When a (1 0 1)-oriented ThCu2As2 surface (Pnma, no. 62) is calculated with r²SCAN, the E_vac − E_F is 3.47 eV.